formula & space group & case & method & remark & result \\
\hline
Al4AsInSb4 & I-4, no. 82 & at a pressure of 1 GPa & DFT-r2SCAN & - & electron effective mass m* 0.30 m₀ \\
AgAuLu & I4mm, no. 107 & - & DFT-HSE06 & - & volume per atom 20 A^3/atom \\
Ca3CoO & Pm-3m & spins up-up-down & HISS & - & largest atomic spin magnetic moment 2.152 μB \\
Ca2Rh & I4/mcm & - & DFT-PBEsol & without LO-TO splitting & highest optical phonon frequency at Γ 217 cm⁻¹ \\
Al3PtTi2 & P6_3/mmc, no. 194 & - & optB86b-vdW+SOC & - & computed band-gap energy 0.0 eV \\
C4H12F4O2Se2Sn2 & P-1, no. 2 & at a pressure of 8 GPa & rVV10 & - & volume per atom 9 A^3/atom \\
F6Li2Sn & P321, no. 150 & biaxial ε_∥ = -1%, (10-10) plane & MACE-MPA-0 (machine-learned potential) & - & strain energy 0.461 meV atom⁻¹; mean in-plane stress (negative in compression) -0.603 GPa \\
FeTi3 & P6_3/mmc, no. 194 & - & DFT-PBEsol & doubtful: the cell is unstable against strain in DFT & elastic constant C11 -59.30 GPa; elastic constant C12 333.7 GPa; elastic constant C13 132.5 GPa; elastic constant C33 193.7 GPa; elastic constant C44 -182.4 GPa \\
CoH6Rb3 & Fm-3m, no. 225 & - & WC & - & computed band-gap energy 1.8 eV \\
Zr3Mo5 & Im-3m & - & TM & - & volume per atom 18 A^3/atom \\
ordered RuAs1.5P0.5 & Pm, no. 6 & - & r2SCAN0 & - & computed band-gap energy 1.7 eV \\
Cd4PbSe5 & Imm2, no. 44 & -3% [001] uniaxial strain & DFT-r2SCAN & - & strain energy 1.392 meV atom⁻¹; axial stress under uniaxial loading (tensile positive) -0.414 GPa \\
wurtz-kesterite Ag2FeS4Si & - & up-up-down-down magnetic structure & DFT-PBEsol & - & DOS within ~0.4 eV of E_F 0.330 states/eV per atom; largest atomic spin magnetic moment 3.094 μB; energy relative to the FM-initialized state -11.90 meV per Fe atom \\
TiCo4Al3 & I4/mmm & at 9 GPa & DFT-r2SCAN & - & net magnetic moment μ 0.2 Bohr magnetons per atom \\
Fe4GaIr2Sn & P-4m2, no. 115 & using the Fe4Ir2GaGe cell parameters & DFT-r2SCAN & - & K_0 250 GPa \\
MgPb2S5Sn2 & R3m, no. 160 & - & DFT-PBEsol & - & DOS within ~0.2 eV of E_F 0.024 states/eV per atom \\
SrVSbO6 & P-1 & P-1 order with 33% unlike pairs & PET-OMat-S (machine-learned potential) & - & total energy with respect to the Cm-ordered phase -35.01 meV atom⁻¹ \\
MnPd5Si & P4/mmm & - & MACE-MPA-0 (machine-learned potential) & - & lowest zone-centre optic mode frequency (negative when imaginary) 84.90 cm⁻¹ \\
AgAl2HgO4 & P-6m2, no. 187 & - & SCAN & - & heat of formation -2.2 eV per atom \\
CSi5 & P2/m, no. 10 & - & DFT-PBEsol & - & computed band-gap energy 0.0 eV \\
As3BiGa4 & P-43m, no. 215 & - & GFN1-xTB (tight binding) & - & volume per atom 27 A^3/atom \\
BiLu5Se4 & Immm, no. 71 & - & DFT-PBEsol & - & DOS within ~0.2 eV of E_F 0.422 states/eV per atom \\
PbS & Pm-3m, no. 221 & - & DFT-HSE06 & - & DOS within ~0.2 eV of E_F 0.112 states/eV per atom \\
HgSbAs & P3m1 & - & PBEsol+D3(BJ) & doubtful & mean Fermi velocity ⟨v_F⟩ 8.450 10⁵ m/s \\